We ran DFT (PBEsol) on a neutral Si vacancy in MgZnSiO4 (space group C2/m) (28-atom cell, from the pure elements) and found that its defect formation enthalpy ΔH_f is 13.36 eV.
We ran DFT (PBEsol) on a neutral Ta vacancy (site 1 of 2) in MgZrTa2O8 (space group P2) (24-atom cell, from the pure elements) and found that its defect formation enthalpy ΔH_f is 18.27 eV.
When a neutral Sb-site vacancy (V(Sb)) (site 6 of 6) in Ga7InSb8 (space group Pmm2, orthorhombic) (32-site supercell, all Δμ = 0 relative to the elemental phases) is calculated with optB88-vdW (remark: doubtful: it includes the strain energy of another functional's geometry), the defect formation enthalpy ΔH_f is 2.17 eV.
When a neutral Sn-site vacancy (V(Sn)) in SnPdSe3 (space group C2/m, monoclinic) (30-site supercell, all Δμ = 0 relative to the elemental phases) is calculated with DFT (PBEsol) (remark: doubtful: it includes the strain energy of another functional's geometry), the defect formation enthalpy ΔH_f is 2.57 eV.